DFT results

1. rhombohedral ScCuO₂: GGA-PBEsol static dielectric constant 13.5
2. MgZn₃SSe₃ in #8: HSE (remark: without LO-TO splitting) highest zone-center phonon frequency 336 cm-1
3. V₂NSb in #194: MS-PBEl volume 13.5 Å³/atom
4. ScAl₃N₄ in #38: mTASK calculated band gap 4.22 eV
5. AlGaN2 in P-4m2, 4 + 4 superlattice: GGA-PBEsol mean lattice thermal conductivity at 300 K 94.42 W/(m K), lattice thermal conductivity across the c axis at 300 K 114.9 W/(m K), lattice thermal conductivity along the c axis at 300 K 53.40 W/(m K), mean lattice thermal conductivity at 300 K with a single isotope of each element 102.8 W/(m K)
6. MgTiIrGa in #216: DD-r²SCANH calculated band gap 1.49 eV
7. LiAgSc₂Te₄ in #82: r²SCAN (remark: without LO-TO splitting) highest zone-center phonon frequency 278 cm-1
8. Cu₃RhAl₄ in #65: PET-OMat-S (machine-learned potential) (remark: without LO-TO splitting) highest zone-center phonon frequency 323 cm-1
9. MoAl in #8, at the lattice parameters of VAl: AM05 density of states within about 0.2 eV of the Fermi level 0.685 states/eV per atom
10. AgAsO3 in C2/m: PBEsol+D3(BJ) calculated band gap 0.38 eV
11. CuAl₃As₂Se₂ in #115: GGA-PBEsol lowest optical phonon at the zone centre (negative if imaginary) 55.88 cm⁻¹
12. Fr2Ag5AuS4 in C2/m: GGA-PBEsol formation energy -0.42 eV/atom
13. ZrLiAg in #129: vdW-DF (remark: doubtful: it includes the strain energy of another functional's geometry) formation energy -0.03 eV/atom
14. Co₂SbAsSe₂ in #4: HSE lowest optical phonon at the zone centre (negative if imaginary) 118.0 cm⁻¹
15. Hf₂CN in #51, at the lattice parameters of Nb₂CN: GGA-PBEsol phonon-limited resistivity at 300 K 18.7 μΩ cm
16. Au3In in Pm-3m: SG4 density of states within about 0.2 eV of the Fermi level 0.302 states/eV per atom, mean Fermi velocity 12.26 10⁵ m/s
17. AlB2-type yttrium disilicide, sheared by +2.4% between the [0001] and [11̄00] axes: TPSS density of states within about 0.2 eV of the Fermi level 0.569 states/eV per atom, mean Fermi velocity 7.166 10⁵ m/s
18. GaInNAs in #31, ε_biax = -2% in the (001) plane: optB88-vdW volume 19.0 Å³/atom
19. BaPt3 in R-3m, -1.5% uniaxial strain along [11-20]: r²SCAN lattice constant c 16.30 Å, density 12.30 g/cm³, mean distance to the nearest neighbour 2.719 Å, shortest distance from Pt to its first shell of neighbours 2.631 Å, longest distance from Pt to its first shell of neighbours 2.982 Å, mean transverse strain 0.302 %
20. Mg₂AgInSe₄ in #121: HSE mean electron effective mass 0.17 m_e
21. RuCu₈ in #139, at 3 GPa: PET-MAD-S 1.6 (machine-learned potential) lowest optical phonon at the zone centre (negative if imaginary) 137.4 cm⁻¹
22. Mg₂RuH₆ in #225: r²SCAN mean electron effective mass 0.71 m_e
23. Ag3TaS3Te in R3m: GGA-PBEsol (remark: doubtful) mean electron effective mass 0.62 m_e
24. Cd₂Sn₂S₃Te in #38: r²SCAN+rVV10 (remark: doubtful: it relaxed to a cell whose proportions differ from the given one's by over 8%) volume 23.9 Å³/atom